{"compound": "Zr₆Cu₁₆Al₇(100) surface", "space_group": "Fm3̄m, no. 225", "method": "DFT (r2SCAN)", "surface energy γ [J/m^2]": 1.93}
{"compound": "Ti₂InN MAX phase(101̄1) surface", "method": "DFT (PBEsol)", "surface energy γ [J/m^2]": 1.83}